First-principles data

At the r2SCAN + transition-state theory level, molecular H2 trapped interstitially in an amorphous In/Ga/Zn oxide, In:Ga:Zn = 10:1:1 (mean over sites beside voids) (remark: a learned potential made the glass; not checked against measurements) shows a log10 of the lowest-barrier hop's rate per second (charge 0, from H2 to one H on metal and a hydroxyl, at 100 °C) of 7.7, a log10 of the lowest-barrier hop's rate per second (charge 0, from H2 to one H on metal and a hydroxyl, at 250 °C) of 8.9 and a log10 of the lowest-barrier hop's rate per second (charge 0, from H2 to one H on metal and a hydroxyl, at 400 °C) of 9.6.